Simulation summary

Q: What does DFT (LDA) give for CaMgZnSi₂ in I-4m2?
A: The density of states within about 0.2 eV of the Fermi level is 0.356 states/eV per atom.